Calculated properties

Pb2ZrTiO6 (Pmm2); r2SCAN; formation enthalpy -2.62 eV/atom